Computed values

InNb₂S₄ in Imm2 by DFT (r2SCAN) → In-site Vzz 2.63 ×10²¹ V/m², asymmetry parameter of the electric field gradient at In 0.76, magnitude of e²qQ/h at the In site 49.1 MHz, highest-frequency In NQR line 7.78 MHz, Nb-site Vzz -4.24 ×10²¹ V/m², asymmetry parameter of the electric field gradient at Nb 0.01
La₅W₂O₁₂ in C2/m by r2SCAN+U → stiffness matrix element C11 260 GPa, stiffness matrix element C12 95.5 GPa, stiffness matrix element C13 120 GPa, stiffness matrix element C22 250 GPa, stiffness matrix element C23 90.4 GPa, stiffness matrix element C33 235 GPa
Cs₄As₂S₅ in Cm by r2SCAN+rVV10 → conduction-band density-of-states effective mass 2.0 m₀, effective conduction band density of states (300 K) 7e+19 cm^-3, CB1–CB2 separation 0.18 eV, hole effective mass mh* 6.6 m₀, mh* (DOS) 7.1 m₀, valence band effective density of states Nv at room temperature 4.8e+20 cm^-3
La₄CoPd in C2/c by DFT (r2SCAN) → saturation magnetization 0.040 T, spin polarisation P(EF) 2 %
LaGeSbO₆ in P312 by DFT (r2SCAN) → O 2p PDOS per atom integrated over occupied states 4.9, centroid of the occupied O 2p PDOS (E_VBM = 0) -1.87 eV
Ba2ZnGa3Sn4 in P-4m2 by DFT (r2SCAN) → Fermi-level DOS projected onto Ba 5d orbitals (per eV per Ba atom) 0.15, Fermi-level DOS projected onto Zn 3d orbitals (per eV per Zn atom) 0.003, Fermi-level DOS projected onto Ga 4s orbitals (per eV per Ga atom) 0.070, Fermi-level DOS projected onto Ga 4p orbitals (per eV per Ga atom) 0.14, Fermi-level DOS projected onto Sn 5s orbitals (per eV per Sn atom) 0.040, Fermi-level DOS projected onto Sn 5p orbitals (per eV per Sn atom) 0.24
C11H11N3O2S in P-1 by r2SCAN+rVV10 → E above hull 236 meV/atom, cohesive energy 4.91 eV/atom, theoretical density 1.54 g/cm^3
MnRh₆Ga₅ in Cmmm by DFT (r2SCAN) (remark: metallic, and in good metals electrons carry most of the heat) → Pugh's ratio B/G 2.28, longitudinal elastic wave velocity (vl) 5.63 km/s, transverse sound velocity 2.96 km/s, mean sound velocity vm 3.31 km/s, Debye temperature 413 K, κL,min 1.1 W/m-K
AgBi2SbS6 in R3 by r2SCAN+rVV10 → calculated slope of the minimum direct gap vs. ln(V/V0) -1.60 eV, bulk modulus (K) 40.1 GPa
ZnVF₅ in P2₁/c by r2SCAN+U → conduction-band effective mass at 2° from the a axis 36 m₀
MoO₂(HPO₄)·H₂O in P2₁/m by r2SCAN+rVV10 shifted to the HSE06 gap → index of refraction along b at a wavelength of 589 nm 1.75, refractive index at 589 nm normal to the bc plane 1.79, refractive index nc at 589 nm 1.90
Li₂SnSiS₄ in Cm by DFT (r2SCAN) → conduction-band density-of-states effective mass 2.7 m₀, effective conduction band density of states (300 K) 1.1e+20 cm^-3, CB1–CB2 separation 0.37 eV, hole effective mass mh* 0.56 m₀, mh* (DOS) 2.5 m₀, valence band effective density of states Nv at room temperature 9.8e+19 cm^-3